{"compound": "trigonal Ga₂Ir₂ScSr", "space_group": "P-3m1", "method": "vdW-DF2", "elastic stiffness c33 [GPa]": 87.48, "elastic stiffness c44 [GPa]": 26.82, "ν_VRH": 0.326, "longitudinal sound speed in the polycrystalline material [km/s]": 3.625, "polycrystalline shear wave velocity [km/s]": 1.841, "ΘD (elastic) [K]": 219.3}
{"compound": "trigonal Br₆Ni₂Pb", "space_group": "P-31m", "method": "DFT-LDA", "elastic stiffness c33 [GPa]": 31.32, "elastic stiffness c44 [GPa]": 1.62, "ν_VRH": 0.378}